Calculated properties

Compound, Symmetry, Method, Remark, ΔE_mix vs. R3m Au3NbSe3Te and R3m Au3NbS3Te [meV atom⁻¹]
Au3NbSeS2Te, Cm, WC, doubtful: it includes the strain energy of another functional's geometry, -1.847